According to r²SCAN, Ba2PtH4 (I4/mmm) has a net spin moment of 0.0 Bohr magnetons per atom.